Computed values

SevenNet-0+D3(BJ) (machine-learned potential) run on SrCaTi2O6 (Fm-3m) (remark: doubtful: the cell and its end members may not have kept one structure) finished: E_mix (ref. SrTiO₃ and CaTiO₃, both Pm3̄m) = 1.921 meV atom⁻¹